First-principles data

Q: What does r²SCAN give for ScCu6Ga4 (space group P-6m2)?
A: The real permittivity ε′ at 633 nm is -6.6 and the Im(ε) at 633 nm is 21.

Q: What does r²SCAN give for Ti2CoSi2 (space group P4/mbm)?
A: The E_f is -0.72 eV atom⁻¹.

Q: What does r2SCAN+rVV10 give for C₉H₁₄EuN₃O₁₀S₃ (space group P1̄)?
A: The calculated smallest direct band-gap energy Eg,dir is 0.25 eV.

Task: estimate the r2SCAN+rVV10 result for C₂₄H₃₀CdN₄O₁₀S₂ (space group C2).
Answer: in-plane electron mass 3.2 m_0, electron effective mass mn* (density of states) 9.4 m_0, CB effective density of states at room temperature 7.2e+20 cm^-3, gap to the next-higher conduction band 0.00 eV, effective hole mass 18 m_0 and in-plane hole effective mass m*h,∥ 17 m_0

Q: What does r2SCAN+rVV10 give for NbC₂H₆SeCl₅ (space group Cmc2₁)?
A: The ΔE(VB1–VB2) is 0.00 eV.

Task: estimate the r²SCAN result for MgAg5 (space group P-62m).
Answer: ρλ figure of merit along the worst transport axis 10.1 ×10⁻¹⁶ Ω m²

Q: What does r²SCAN give for the 237Np Mössbauer spectrum of MnNiNp₂S₅ (space group Cmc2₁)?
A: The ⟨δ⟩ relative to NpAl₂ is 22 mm/s.

Task: estimate the r2SCAN+U result for Eu₄NiO₁₂Re₂ (space group R3m).
Answer: slope of ln(magnetic moment) vs. ln(volume) 0.00 and bulk modulus 98.9 GPa